Simulation summary

## In4SeS3 [Pm], under +1.2% shear between [001] and [010]
WC results
remark: doubtful: the k-points may have missed a band edge, or a crossing of bands
mean electron mass: 0.31 m_e

## In5AlP6 [P-4m2], under an applied pressure of 3 GPa
SCAN results
mean electron mass: 0.13 m_e

## wurtzite gallium(III) phosphide [P6_3mc], +0.8% axial strain in the [11-20] direction
GGA-PBEsol results
mean electron mass: 0.18 m_e
lab value: GaP (F-43m): electron mass 0.25 m_e (n-type, cyclotron mass, B along [100], pulsed-field cyclotron resonance)

## In3GaTe4, sheet, +4.5% biaxial strain in its plane
DFT-LDA results
mean electron mass: 0.13 m_e

## LN [C2/m], +0.8% axial strain in the [100] direction
GGA-PBE results
remark: doubtful
mean electron mass: 2.41 m_e

## SiGeO4 [P2_1], (001) biaxial strain, ε = +1.5%
GGA-PBE results
mean electron mass: 0.56 m_e

## GaAl3B2As6 [Cm], -1.5% biaxial strain in the (001) plane
revPBE results
mean electron mass: 0.22 m_e

## SnSiO4 [I-4], (110) biaxial strain, ε = -0.5%
GGA-PBEsol results
mean electron mass: 0.60 m_e

## α-SnSe [Pnma], +0.75% uniaxial strain along [010]
DFT-LDA results
remark: doubtful
mean electron mass: 0.13 m_e

## CdMgSSe [P3m1], +1.5% uniaxial strain along [1-100], other dimensions held
GGA-PBE results
mean electron mass: 0.15 m_e

## Ca2HgB2O6 [R-3m]
r²SCAN results
mean electron mass: 0.36 m_e

## Y4AlGaN6 [Cm]
r²SCAN results
mean electron mass: 0.31 m_e